Computed values

Formula; Symmetry; Theory; Remark; ΔE relative to the Pmn21 configuration [meV atom⁻¹]
PtPdB; Cm, #8; HSE06; doubtful: it includes the strain energy of another functional's geometry; -0.554
MgHF; I41md; RPA@r²SCAN; -; -7.035